formula; symmetry; theory; result; observed
tetragonal GeSi3O8; P-4, No. 81; r2SCAN; calculated min. direct gap 5.99 eV; -
tetragonal K3VO4; I-42m, No. 121; HSE06; calculated min. direct gap 5.55 eV; -
trigonal Th2N2Se; P-3m1, No. 164; HSE06; calculated min. direct gap 2.45 eV; -
rhombohedral Sb7AsO12; R3m, No. 160; HSE06; "calculated min. direct gap 4.46 eV; calculated energy gap including spin-orbit interaction 4.25 eV"; -
orthorhombic Ac2S3; Pnma, No. 62; HSE06; calculated min. direct gap 1.94 eV; -
orthorhombic PdSnF8; Imm2, No. 44; HSE06; "calculated min. direct gap 3.30 eV; density 4.64 g cm⁻³"; -
rhombohedral KNbO3; R3m; HSE06; "calculated min. direct gap 4.87 eV; density 4.61 g cm⁻³; energy above the lowest-energy combination of other phases -54 meV atom⁻¹"; KNbO3 (Amm2): density = 4.64 g/cm³ (298 K)
tetragonal Sc2Ti2O5Se2; I4/mmm, No. 139; HSE06; "calculated min. direct gap 1.37 eV; density 4.05 g cm⁻³; energy above the lowest-energy combination of other phases 72 meV atom⁻¹"; -
Sr2CaP2; P-3m1; LAK; calculated min. direct gap 2.35 eV; -
monoclinic KAgFe2Te4; P2, No. 3; HSE06; calculated min. direct gap 1.08 eV; -
trigonal CsBi(SeO4)2; P-3, No. 147; HSE06; calculated min. direct gap 4.90 eV; -
orthorhombic LiCaF3; Cmcm, No. 63; HSE06; calculated min. direct gap 9.84 eV; -
KAu3S2; P-3m1; HSE06; calculated min. direct gap 2.76 eV; -
Bi2Ge2Te5; P3m1; HSE06; calculated min. direct gap 0.53 eV; -
tetragonal Ba4PdH2F6; I4/mmm, No. 139; HSE06; calculated min. direct gap 2.35 eV; -
orthorhombic Li2NiO2; -; HSE06; calculated min. direct gap 4.16 eV; -
orthorhombic CsPbI3; Fddd, No. 70; HSE06; calculated min. direct gap 3.68 eV; -
monoclinic PdPt2I6; P21/c, No. 14; HSE06; calculated min. direct gap 1.89 eV; -
tetragonal MgInSe2; I-4, No. 82; HSE06; calculated min. direct gap 1.43 eV; -
orthorhombic Mn2(CO3)(SeO3); Pmc21, No. 26; r2SCAN+U; calculated min. direct gap 4.14 eV; -
monoclinic LaTiTaO6; Cc, No. 9; HSE06; calculated min. direct gap 5.31 eV; -
orthorhombic UO2Cl2; Pnma, No. 62; HSE06; calculated min. direct gap 3.43 eV; -
MnSeO4; Pnma; r2SCAN+U+rVV10; calculated min. direct gap 2.57 eV; -
monoclinic KV2O4; P21/m, No. 11; r2SCAN+U; calculated min. direct gap 0.47 eV; -
monoclinic Li2CaSc2O5; Cm, No. 8; HSE06; "calculated min. direct gap 5.97 eV; density 3.25 g cm⁻³; energy above the lowest-energy combination of other phases 48 meV atom⁻¹"; -
bismoclite (BiOCl); -; HSE06; calculated min. direct gap 4.08 eV; smallest direct gap = 3.5 eV (298 K, optical absorption)
orthorhombic CsRbTe; Pnma, No. 62; HSE06; calculated min. direct gap 2.66 eV; -
tetragonal CdAs2; I4122, No. 98; HSE06; calculated min. direct gap 1.50 eV; -
monoclinic LuY2O4F; C2/m, No. 12; HSE06; "calculated min. direct gap 5.05 eV; density 6.38 g cm⁻³"; -
rhombohedral LuCu3S3; R-3, No. 148; PBE; calculated min. direct gap 1.16 eV; LuCu3S3 (trigonal, P-3): band gap = 1.5 eV (thermal gap from conductivity)
Lu2Mn2O7; Fd-3m; r2SCAN+U; calculated min. direct gap 1.81 eV; -
RaVHO2; P4/mmm; r2SCAN+U+rVV10; calculated min. direct gap 1.38 eV; -